Simulation summary

Calculations on an In atom (bonded to 5 O; 3.74 Å from the defect) at interstitial H (charge -1; as H on metal; nearest metals Zn at 1.6 Å, Zn at 2.6 Å, Ga at 2.7 Å, Zn at 3.1 Å and In at 3.1 Å) in low-density amorphous structure of InGaZnO4 at 5.24 grams per cubic centimetre with DFT (r2SCAN) (remark: such values missed their lab check, which had only other elements; a learned potential made the glass; usually not the lowest form at this charge) yield a quadrupole coupling constant C_Q of ¹¹⁵In of 196 MHz and a η (EFG) of 0.76.